Calculated properties

Within r²SCAN on HSE06 geometries, the Si_Al defect in α-Al2O3 (R-3c, no. 167) (charge 0, spin 1/2, about C3 symmetry, nucleus: Al with 6 O at 1.92 Å, 2.81 Å from the atom with the most spin) (remark: this charge is never the stable one) is found to have a quadrupole coupling constant CQ(²⁷Al) of 1.67 MHz and a Voronoi spin population of the atom of -0.001 electrons. P on Al's site in wurtzite AlN (P63mc) (charge +1, spin 1/2, about Cs symmetry, nucleus: Al with 4 N at 1.88 to 1.90 Å, 5.18 Å from the atom with the most spin, mean of 2 alike) was studied in r²SCAN on HSE06 geometries (remark: this charge is never the stable one), where its quadrupole coupling constant CQ(²⁷Al) equals 1.80 MHz and its Voronoi spin population of the atom equals 0.004 electrons.